Simulation summary

Crystal, Symmetry, System, Theory, Result
MgPbS2, #12, -, DFT-r2SCAN, conduction-band effective mass 0.32 m_e
Mg3PtPd2, P4/mmm, "Li substituting for Pd, 25% Li", DFT-r2SCAN, average DOS within approximately ±0.4 eV of the Fermi level 0.346 states/eV per atom